Computed values

r2SCAN meta-GGA gives Au3Ag4 (Immm) an E_f of -0.07 eV atom⁻¹. r²SCAN+rVV10 gives the (111) Ni6In2N surface (Fm-3m) (17.3 Å slab) a calculated band gap of 0.00 eV. DFT (PBEsol) gives the (11-20) InMnGaF6 surface (P312) (10.9 Å slab) an E_surf of 0.34 J m⁻². PET-OMAD-S (machine-learned potential) predicts that Nb5WMo4 (P4/mmm) has an isotropic shear modulus μ (Hill approximation) of 58.24 GPa, a Hill-averaged Young's modulus of 159.6 GPa, an elastic stiffness coefficient c11 of 317.5 GPa, an elastic stiffness coefficient c12 of 147.8 GPa, an elastic stiffness coefficient c13 of 147.8 GPa and an elastic stiffness coefficient c33 of 319.6 GPa.